1. low-density a-InGaZnO4 (ρ = 4.75 g/cm³), O atom (bonded to 2 In and 2 Ga; 3.10 Å from the defect) at an O vacancy holding one H (charge -1; as H on metal; the missing O was bonded to 3 In; nearest metals In at 1.6 Å, In at 1.9 Å, In at 2.1 Å, Zn at 3.0 Å and Zn at 3.3 Å): r2SCAN meta-GGA (remark: such values missed their lab check; a learned potential made the glass; it may ionize in a larger cell; metals trap two of the electrons, and in HSE06 such forms are almost never as stable as charge +1) quadrupole coupling C_Q of ¹⁷O -2.40 MHz, field-gradient asymmetry η 0.76